DFT results

When SrBi2Ta2O9 (Cmc21) is measured, the band gap is 3.94 eV (photoconductivity). HSE06 predicts that paraelectric strontium bismuth tantalum oxide [I4/mmm] has a theoretical band gap of 3.60 eV.

HSE06 predicts that CaEr₂Te₄ [P2/m] (remark: 4f levels left out) has a theoretical band gap of 1.20 eV.

HSE06 predicts that Ra4GeSiS8 [Pmc21] has a theoretical band gap of 3.66 eV.

r2SCAN+rVV10 gives Rb₂MoF₈ [Pnma] a theoretical band gap of 2.85 eV.